- ZnMgNBr (Pmma), temperature: 300: Boltzmann equation in PET-MAD, on a structure that the potential relaxed and DFT didn't wave-like tunneling fraction of κL at 300 K from the Boltzmann transport equation with a machine learning potential 7 %, relative weight of the four-phonon channel in the scattering of phonons that carry heat, from MLIP-based Boltzmann transport at 300 K 24 %, phonon mean-free-path at a normalised accumulated thermal conductivity of 0.5 at 300 K (Peierls–Boltzmann equation, ML interatomic potential) 7.0 nm
- wurtzite cadmium selenide (P63mc), temperature: 300, grain: 50: Boltzmann equation in PET-MAD, on a structure that the potential relaxed and DFT didn't wave-like tunneling fraction of κL at 300 K from the Boltzmann transport equation with a machine learning potential 1 %, relative weight of the four-phonon channel in the scattering of phonons that carry heat, from MLIP-based Boltzmann transport at 300 K 42 %, phonon mean-free-path at a normalised accumulated thermal conductivity of 0.5 at 300 K (Peierls–Boltzmann equation, ML interatomic potential) 140.5 nm, average lattice thermal conductivity at 300 K for a grain size of 50 nm (BTE, machine-learning potential) 2.38 W/(m K)
- GaCsOCl2 (Pbcm), temperature: 300: Boltzmann equation in PET-MAD, on a structure that the potential relaxed and DFT didn't wave-like tunneling fraction of κL at 300 K from the Boltzmann transport equation with a machine learning potential 16 %, relative weight of the four-phonon channel in the scattering of phonons that carry heat, from MLIP-based Boltzmann transport at 300 K 17 %, phonon mean-free-path at a normalised accumulated thermal conductivity of 0.5 at 300 K (Peierls–Boltzmann equation, ML interatomic potential) 5.0 nm
- Fe2P-type barium chloride, temperature: 300: Boltzmann equation in PET-MAD, on a structure that the potential relaxed and DFT didn't wave-like tunneling fraction of κL at 300 K from the Boltzmann transport equation with a machine learning potential 25 %, relative weight of the four-phonon channel in the scattering of phonons that carry heat, from MLIP-based Boltzmann transport at 300 K 16 %, phonon mean-free-path at a normalised accumulated thermal conductivity of 0.5 at 300 K (Peierls–Boltzmann equation, ML interatomic potential) 7.5 nm
- TaLiS2 (P63/mmc), temperature: 300: Boltzmann equation in PET-MAD, on a structure that the potential relaxed and DFT didn't wave-like tunneling fraction of κL at 300 K from the Boltzmann transport equation with a machine learning potential 3 %, relative weight of the four-phonon channel in the scattering of phonons that carry heat, from MLIP-based Boltzmann transport at 300 K 18 %, phonon mean-free-path at a normalised accumulated thermal conductivity of 0.5 at 300 K (Peierls–Boltzmann equation, ML interatomic potential) 19.0 nm
- Rh2BeO4 (Fd-3m), temperature: 300: Boltzmann equation in PET-MAD, on a structure that the potential relaxed and DFT didn't wave-like tunneling fraction of κL at 300 K from the Boltzmann transport equation with a machine learning potential 2 %, relative weight of the four-phonon channel in the scattering of phonons that carry heat, from MLIP-based Boltzmann transport at 300 K 2 %, phonon mean-free-path at a normalised accumulated thermal conductivity of 0.5 at 300 K (Peierls–Boltzmann equation, ML interatomic potential) 58.7 nm
- MgNaSb (F-43m), temperature: 300, grain: 50: Boltzmann equation in PET-MAD, on a structure that the potential relaxed and DFT didn't wave-like tunneling fraction of κL at 300 K from the Boltzmann transport equation with a machine learning potential 2 %, relative weight of the four-phonon channel in the scattering of phonons that carry heat, from MLIP-based Boltzmann transport at 300 K 7 %, phonon mean-free-path at a normalised accumulated thermal conductivity of 0.5 at 300 K (Peierls–Boltzmann equation, ML interatomic potential) 47.4 nm, average lattice thermal conductivity at 300 K for a grain size of 50 nm (BTE, machine-learning potential) 2.72 W/(m K)
- BaK3P3 (Cmcm), temperature: 300: Boltzmann equation in PET-OMAD, on a structure that the potential relaxed and DFT didn't wave-like tunneling fraction of κL at 300 K from the Boltzmann transport equation with a machine learning potential 22 %, relative weight of the four-phonon channel in the scattering of phonons that carry heat, from MLIP-based Boltzmann transport at 300 K 15 %, phonon mean-free-path at a normalised accumulated thermal conductivity of 0.5 at 300 K (Peierls–Boltzmann equation, ML interatomic potential) 8.2 nm
- RaTeS3 (Pnma), temperature: 300: Boltzmann equation in PET-MAD, on a structure that the potential relaxed and DFT didn't wave-like tunneling fraction of κL at 300 K from the Boltzmann transport equation with a machine learning potential 22 %, relative weight of the four-phonon channel in the scattering of phonons that carry heat, from MLIP-based Boltzmann transport at 300 K 12 %, phonon mean-free-path at a normalised accumulated thermal conductivity of 0.5 at 300 K (Peierls–Boltzmann equation, ML interatomic potential) 10.0 nm
- perovskite barium zirconium sulfide (Pnma), temperature: 300: Boltzmann equation in PET-MAD, on a structure that the potential relaxed and DFT didn't wave-like tunneling fraction of κL at 300 K from the Boltzmann transport equation with a machine learning potential 21 %, relative weight of the four-phonon channel in the scattering of phonons that carry heat, from MLIP-based Boltzmann transport at 300 K 9 %, phonon mean-free-path at a normalised accumulated thermal conductivity of 0.5 at 300 K (Peierls–Boltzmann equation, ML interatomic potential) 7.0 nm
- Na3K3Sb2 (P21/m), temperature: 300: Boltzmann equation in PET-MAD, on a structure that the potential relaxed and DFT didn't wave-like tunneling fraction of κL at 300 K from the Boltzmann transport equation with a machine learning potential 32 %, relative weight of the four-phonon channel in the scattering of phonons that carry heat, from MLIP-based Boltzmann transport at 300 K 14 %, phonon mean-free-path at a normalised accumulated thermal conductivity of 0.5 at 300 K (Peierls–Boltzmann equation, ML interatomic potential) 7.6 nm
- AcLuO3 (Pnma), temperature: 300: Boltzmann equation in PET-OMat, on a structure that the potential relaxed and DFT didn't wave-like tunneling fraction of κL at 300 K from the Boltzmann transport equation with a machine learning potential 12 %, relative weight of the four-phonon channel in the scattering of phonons that carry heat, from MLIP-based Boltzmann transport at 300 K 9 %, phonon mean-free-path at a normalised accumulated thermal conductivity of 0.5 at 300 K (Peierls–Boltzmann equation, ML interatomic potential) 32.8 nm
- TiAg2Cs2S4 (P42/mcm), temperature: 300: Boltzmann equation in PET-MAD, on a structure that the potential relaxed and DFT didn't wave-like tunneling fraction of κL at 300 K from the Boltzmann transport equation with a machine learning potential 10 %, relative weight of the four-phonon channel in the scattering of phonons that carry heat, from MLIP-based Boltzmann transport at 300 K 16 %, phonon mean-free-path at a normalised accumulated thermal conductivity of 0.5 at 300 K (Peierls–Boltzmann equation, ML interatomic potential) 15.9 nm
- YPb2SbO6 (C2/c), temperature: 300: Boltzmann equation in PET-OMat, on a structure that the potential relaxed and DFT didn't wave-like tunneling fraction of κL at 300 K from the Boltzmann transport equation with a machine learning potential 46 %, relative weight of the four-phonon channel in the scattering of phonons that carry heat, from MLIP-based Boltzmann transport at 300 K 14 %, phonon mean-free-path at a normalised accumulated thermal conductivity of 0.5 at 300 K (Peierls–Boltzmann equation, ML interatomic potential) 1.5 nm
- Na3AgSn2O6 (C2/m), temperature: 300: Boltzmann equation in PET-MAD, on a structure that the potential relaxed and DFT didn't wave-like tunneling fraction of κL at 300 K from the Boltzmann transport equation with a machine learning potential 16 %, relative weight of the four-phonon channel in the scattering of phonons that carry heat, from MLIP-based Boltzmann transport at 300 K 18 %, phonon mean-free-path at a normalised accumulated thermal conductivity of 0.5 at 300 K (Peierls–Boltzmann equation, ML interatomic potential) 8.7 nm
- ullmannite-type IrSbSe (P213), temperature: 300: Boltzmann equation in PET-MAD, on a structure that the potential relaxed and DFT didn't wave-like tunneling fraction of κL at 300 K from the Boltzmann transport equation with a machine learning potential 1 %, relative weight of the four-phonon channel in the scattering of phonons that carry heat, from MLIP-based Boltzmann transport at 300 K 2 %, phonon mean-free-path at a normalised accumulated thermal conductivity of 0.5 at 300 K (Peierls–Boltzmann equation, ML interatomic potential) 161.1 nm